Within DFT-HSE06, a two-dimensional structure of HfSnSe2S2 (+0.8% uniaxial strain in its plane, at right angles to a shortest lattice vector) (remark: doubtful) is found to have an EA of 6.24 eV.
Within PBE+D3(BJ), a two-dimensional structure of SnGeO4 (+1.6% uniaxial strain along a shortest lattice vector) is found to have an EA of 6.19 eV.